r²SCAN on HSE06 geometries predicts that Be on Si's site next to P on Si's site in 4H-SiC (P63mc) (4H polytype, charge 0, spin 1/2, on the hexagonal site of Si and the quasi-cubic site of Si, about C1 symmetry, nucleus: C with 3 Si at 1.86 Å, with the most spin) (remark: in a test radical the isotropic part was over 25% off the all-electron value) has an isotropic ¹³C hyperfine coupling constant of 107 MHz and a dipolar ¹³C hyperfine coupling constant T (A∥ = a_iso + 2T) of 51.5 MHz.
HSE predicts that Al on C's site next to N on C's site in C (Fd-3m) (charge -1, spin 1/2, about Cs symmetry, nucleus: C with 4 C at 1.49 to 1.55 Å, 1.49 Å from the atom with the most spin, mean of 2 alike) has an isotropic ¹³C hyperfine coupling constant of -25.5 MHz, a dipolar ¹³C hyperfine coupling constant T (A∥ = a_iso + 2T) of 0.95 MHz, a Voronoi atomic spin population ρ of -0.002 electrons, a N_s↑ − N_s↓ in the atom's PAW sphere of -0.004 electrons and a p contribution to the site's PAW-sphere spin magnetisation of -0.016 electrons.